Calculated properties

* GaPd₂Y (R3̄m, No. 166): DFT (r2SCAN) average QTAIM atomic volume of Y 15.1 Å^3, average QTAIM atomic volume of Pd 21.8 Å^3, average QTAIM atomic volume of Ga 16.1 Å^3
* IrNi₂YB (P4/mmm, No. 123): DFT (r2SCAN) L* value 77, a* coordinate in CIELAB color space -1, b* value 5, CIELAB chroma 5